When Ta5Nb4Rh (space group P4/mmm) is calculated with r²SCAN, the rhodium electric field gradient (V<sub>zz</sub>) is -11.3 ×10²¹ V/m² and the EFG asymmetry (Rh) is 0.00.
We ran r²SCAN on HfNbAu6 (space group C2/m) and found that its free-carrier plasma energy without interband screening is 4.11 eV, its lowest unscreened intraband plasma energy over electric-field directions is 3.94 eV, its lowest bulk plasmon energy is 11.76 eV, its solar absorptance of an opaque sample is 44 %, its daylight transmittance of a 10 nm film is 28 % and its hyperbolic spectral bandwidth Δ(ħω) is 0.00 eV.
When BaIrGeBi (space group P4/nmm) is calculated with HSE06, the calculated band gap is 0.00 eV.
When tetragonal beryllium aluminum selenide BeAl<sub>2</sub>Se<sub>4</sub> (space group I-4) is calculated with r²SCAN, the NN Be–Se separation is 2.27 Å and the NN Al–Se separation is 2.40 Å.
When triclinic TaNi<sub>7</sub>Pt<sub>4</sub> intermetallic (space group P-1) is calculated with r²SCAN, the magnetic moment is 0.38 μ_B/atom.
We ran r²SCAN on tetragonal MgZnSi<sub>2</sub>P<sub>4</sub> (space group I-4) and found that its V/N is 19.9 Å^3/atom.
When tetragonal lithium silver palladium chloride LiAgPdCl<sub>6</sub> (space group P4<sub>2</sub>nm) is calculated with r²SCAN, the calculated E<sub>g</sub> (direct) is 0.49 eV.
We ran r²SCAN+U shifted to the HSE06 gap on trigonal manganese tin fluoride MnSnF<sub>6</sub> (space group P312) and found that its static refractive index n(0) is 1.49, its ε<sub>inf</sub> is 2.21, its 589 nm refractive index is 1.50, its double refraction at long wavelengths is 0.014, its birefringence at 589 nm is 0.016 and its Abbe value is 55.